DFT results

CaCdZn₂Te₄ (R3m, no. 160) was studied in DFT-PBEsol, where its lowest zone-center optical phonon frequency (negative if imaginary) equals 11.70 cm⁻¹.